Rhodium substituting for gold (Rh(Au)) in B11 AuTi [P4/nmm] (1 out of 16) was studied in HSE06 hybrid DFT, where its energy of substitution equals -0.3 eV.
Nb2TaSi4Ge2 [P1] was studied in PET-OMAD-S (machine-learned potential), where its bulk modulus K equals 163 GPa.
An ultrathin sheet of InGeTe3 [R-3] (1 ML) was studied in r²SCAN+D3(BJ) (remark: doubtful), where its electron effective mass equals 0.42 mₑ.
Within r²SCAN+D3(BJ)+SOC, a neutral B interstitial in Pd3AuP8 [R-3] (24-atom cell) is found to have an electronic density of states near the Fermi level (within about 0.4 eV) of 0.337 states/eV per atom.
Silver substituting for palladium (Ag(Pd)) in L12 Pd3Ti [Pm-3m] (1 out of 24) was studied in DFT-LDA (remark: doubtful: it includes the strain energy of another functional's geometry), where its energy of substitution equals 1.3 eV.
A (11-20)-oriented surface of TiSrSb2 [R-3m] (8.2 Å thick layer) was studied in DFT (PBEsol), where its surface energy σ equals 0.7 J m⁻².
Within r2SCAN meta-GGA, a (110)-oriented surface of PdPt4Fe5 [P4/mmm] (7.6 Å thick layer) is found to have an electronic density of states near the Fermi level (within about 0.2 eV) of 0.748 states/eV per atom, a near-EF spin polarization of -66.06 % and a largest atomic spin magnetic moment of 3.484 μB.
Within TASK, copper substituting for hafnium (Cu(Hf)) in cotunnite HfO2 (x_Cu = 12.5%) is found to have a net spin magnetic moment per cell of 1.002 μB and a largest atomic spin magnetic moment of 0.395 μB.
The neutral manganese vacancy (V(Mn)) (site 1 of 2) in Mn3Co2O8 [C2/m] (supercell size: 26 atoms) was studied in DFT (PBEsol) (remark: doubtful: the moment doesn't fit the electron count, so bands are partly filled on this k-mesh), where its electronic density of states near the Fermi level (within about 0.4 eV) equals 0.482 states/eV per atom, its near-EF spin polarization equals 39.91 %, its net spin magnetic moment per cell equals 2.569 μB and its largest atomic spin magnetic moment equals 2.401 μB.
Within HSE06 hybrid DFT, a (001)-oriented surface of PtRu6Ta5 [Immm] (19.0 Å thick layer) is found to have an electronic density of states near the Fermi level (within about 0.2 eV) of 0.423 states/eV per atom.
Within DFT (PBEsol), ordered YPt2In0.5Al0.5 [P-3m1] is found to have an electronic density of states near the Fermi level (within about 0.2 eV) of 0.522 states/eV per atom, a modulus of rigidity (Hill average) of 44.14 GPa, an aggregate Young's modulus Y (VRH) of 120.0 GPa, a C11 of 205.3 GPa, a C12 of 138.1 GPa and a C13 of 100.9 GPa.
A slab cut parallel to the (100) plane of Al8Ru (~13 Å slab cut parallel to {110} of the cubic parent structure, with Ga occupying the outermost Al sites) was studied in N12, where its electronic density of states near the Fermi level (within about 0.2 eV) equals 0.446 states/eV per atom.
Within MACE-MPA-0 (machine-learned potential), FeCo2Ni4 [R3m] is found to have a C44 of 81.88 GPa, an isotropic Poisson ratio (VRH) of 0.294, a longitudinal sound speed in the polycrystalline material of 6.083 km/s, a polycrystalline transverse sound velocity of 3.284 km/s and a Debye temperature from elastic constants of 489.2 K.
Molybdenum substituting for gallium (Mo(Ga)) in chalcopyrite GaCuSe2 (x_Mo = 25%) was studied in DFT (PBEsol), where its net spin magnetic moment per cell equals 0.917 μB and its largest atomic spin magnetic moment equals 0.658 μB.
Neutral antisite arsenic on the manganese sublattice (As(Mn)) in MnZnAsO [P4/nmm] (supercell size: 32 atoms) was studied in DFT (PBEsol), where its electronic density of states near the Fermi level (within about 0.4 eV) equals 0.339 states/eV per atom, its near-EF spin polarization equals 11.22 %, its net spin magnetic moment per cell equals 5.196 μB and its largest atomic spin magnetic moment equals 3.593 μB.
Within DFT (PBEsol), In4GaP3As2 [Imm2] is found to have a formation energy from the elements of -0.2 eV per atom.
Within HISS, ZrNbMn4 [P-3m1] is found to have a calculated bandgap energy of 0.0 eV.
A (100)-oriented surface of FeCuSb [P4/nmm] (3.8 Å thick layer) was studied in HSE06 hybrid DFT, where its total magnetic moment per atom equals 1.1 μ_B/atom.
Within r²SCAN+rVV10, a (100)-oriented surface of KGeNO [Pca2_1] (14.4 Å thick layer) is found to have a calculated bandgap energy of 2.8 eV.
GaCd2AuO4 [Aem2] was studied in r2SCAN meta-GGA, where its electronic density of states near the Fermi level (within about 0.4 eV) equals 0.233 states/eV per atom.
Indium substituting for aluminum (In(Al)) (next to 9 Al and 3 Co) in Al2Cu2Co [R3m] (1 out of 14) was studied in r2SCAN meta-GGA, where its electronic density of states near the Fermi level (within about 0.4 eV) equals 0.447 states/eV per atom, its near-EF spin polarization equals -31.91 %, its net spin magnetic moment per cell equals 10.63 μB and its largest atomic spin magnetic moment equals 1.723 μB.
InZnRhSr [R3m] was studied in PET-OMAD-S (machine-learned potential), where its formation energy from the elements equals -0.3 eV per atom.
Lead substituting for bismuth (Pb(Bi)) in Bi2Cs3Cl9 [P321] (1 out of 4) was studied in r2SCAN meta-GGA, where its energy of substitution equals 0.8 eV.
Within r²SCAN+rVV10, the (110) surface of KBaHgSb [F-43m] (11.6 Å film) is found to have a surface energy σ of 0.5 J m⁻².